r2SCAN+rVV10 with HSE06 band edges gives a P monovacancy (V_{P}) in ordered Mg0.5Hg0.5SnP2 in I-4, No. 82 (under the most favorable growth conditions for the defect) (remark: further charges may be stable) an E_form (E_F at midgap) of 1.48 eV.